Within r²SCAN, Fe incorporated on the Co sublattice in Heusler GaMnCo₂ (1 of 16 replaced) is found to have a ΔE_sub of 0.6 eV.
Br incorporated on the S sublattice (site 2 of 4) in VRbP₂S₇ (C2) (1 of 28 replaced) was studied in GGA-PBEsol, where its ΔE_sub equals 0.4 eV.